cubic CrTlTe$_{2}$ in Fd$\bar{3}$m by r2SCAN+rVV10 => mean atomic volume 28 A^3/atom
orthorhombic ZrOSe in Pnma by r2SCAN+rVV10 => mass per unit volume 5.65 g/cm^3, cohesive energy E$_{c}$ 6.49 eV atom⁻¹
tetragonal Mn$_{2}$SrP$_{2}$ in I4/mmm by the RPA on formation and cohesion (on r2SCAN's orbitals) (remark: from α-Mn) => RPA energy of formation ΔE$_{f}$ -0.93 eV atom⁻¹
orthorhombic magnesium cyanamide in Cmcm by r2SCAN meta-GGA => r2SCAN electronic dielectric constant 3.02
orthorhombic Zn$_{2}$Y$_{2}$O$_{5}$ in Pca2$_{1}$ by r2SCAN meta-GGA => mean atomic volume 13 A^3/atom
orthorhombic Y$_{3}$BO$_{3}$N$_{2}$ in Pmmm by r2SCAN meta-GGA => rigidity modulus 23 GPa, elastic modulus 65 GPa
orthorhombic AlZn$_{2}$Ni in Pmma by r2SCAN meta-GGA => mean atomic volume 13 A^3/atom
rhombohedral Cs$_{3}$CI$_{2}$ in R$\bar{3}$c by diffusion Monte Carlo on cohesion (with LDA's fixed nodes, against r2SCAN) => ΔE$_{coh}$ (DMC − DFT) 0.14 eV atom⁻¹
monoclinic V$_{11}$MnN$_{6}$H$_{2}$ in Cm by r2SCAN meta-GGA => K$_{0}$ 255 GPa
triclinic VRhOF$_{4}$ in P$\bar{1}$ by r2SCAN+U => computed E$_{g}$ 0.4 eV
Co3TiS5 in P-3m1 by r2SCAN+rVV10 => maximum magnetic moment on an individual atom 1.98 Bohr magnetons, magnetic polarization J 0.02 T, abs((N_↑ − N_↓)/(N_↑ + N_↓)) at E$_{F}$ 19 %, energy of the lowest non-ferromagnetic order relative to the ferromagnetic state -44 meV per magnetic atom
CuFe2GeC2O4F12 in P-1 by r2SCAN+rVV10 => mean atomic volume 13 A^3/atom
ZrWO5 in Pnma by r2SCAN+rVV10 => computed direct gap E$_{g}$^dir 3.50 eV
w-boron nitride in P6$_{3}$mc, (11$\bar{2}$0)-oriented surface by r2SCAN meta-GGA => surface energy 2.4 J m⁻²
monoclinic MgSi$_{3}$ in P2$_{1}$/m, no spin by r2SCAN meta-GGA => mean atomic volume 20 A^3/atom
rhombohedral IrBa$_{3}$O$_{6}$ in R$\bar{3}$ by HSE06 hybrid DFT => computed direct gap E$_{g}$^dir 1.95 eV
Mn3Zn in Cmcm by r2SCAN meta-GGA => magnetic moment 0.9 μB/atom
GeTaN3 in Cc by r2SCAN meta-GGA => magnetic moment 0.0 μB/atom
monoclinic TiGa$_{3}$O$_{6}$ in C2/m by r2SCAN+U => magnetic moment 0.0 μB/atom
monoclinic PdMg$_{5}$Tl$_{6}$O$_{16}$ in P2/m, light: lamp, lifetime: 1, gap: HSE06, bands: semilocal by HSE06, with r2SCAN's spin-orbit correction => computed bandgap of the PV cell absorber 1.79 eV
monoclinic InErCs$_{2}$Br$_{4}$Cl$_{2}$ in P2$_{1}$/c by HSE06 hybrid DFT (remark: 4f levels left out) => computed E$_{g}$ 4.0 eV
AsCl5 in P4/nmm by HSE06 hybrid DFT => computed direct gap E$_{g}$^dir 2.60 eV
monoclinic PtY$_{2}$Se$_{4}$ in P2$_{1}$/m by r2SCAN+rVV10 => mass per unit volume 6.74 g/cm^3, energy relative to competing phases 98 meV per atom, cohesive energy E$_{c}$ 5.24 eV atom⁻¹
orthorhombic germanium nitride in Imma by DD-r2SCANH with spin-orbit coupling => computed E$_{g}$ 2.3 eV